Task: estimate the PBEsol on r2SCAN geometries result for Ir solute in niobium disilicide [P6222] (rich limits from the elemental reference phases or the onset of spontaneous vacancy formation, neglecting secondary compound phases) (remark: the same calculation in r2SCAN missed its lab check; this route is in doubt).
Answer: Nb-rich equilibrium activation enthalpy of diffusion via V_Nb, with its most stable site as the zero of energy 9.13 eV and activation energy for Nb-vacancy-mediated diffusion at equilibrium under Si-rich conditions, referenced to the most stable site 6.51 eV

Task: estimate the optB86b-vdW on r2SCAN geometries result for Zn solute in Nb4N3 [I4/mmm] (rich limits from the elemental reference phases or the onset of spontaneous vacancy formation, neglecting secondary compound phases) (remark: the same calculation in r2SCAN missed its lab check).
Answer: Nb-rich equilibrium activation enthalpy of diffusion via V_Nb, with its most stable site as the zero of energy 5.28 eV and activation energy for Nb-vacancy-mediated diffusion at equilibrium under N-rich conditions, referenced to the most stable site 3.27 eV

Q: What does optB86b-vdW on r2SCAN geometries give for Hf solute in niobium subnitride [P-31m] (rich limits from the elemental reference phases or the onset of spontaneous vacancy formation, neglecting secondary compound phases) (remark: the same calculation in r2SCAN missed its lab check)?
A: The Nb-rich equilibrium activation enthalpy of diffusion via V_Nb, with its most stable site as the zero of energy is 6.18 eV and the activation energy for Nb-vacancy-mediated diffusion at equilibrium under N-rich conditions, referenced to the most stable site is 4.61 eV.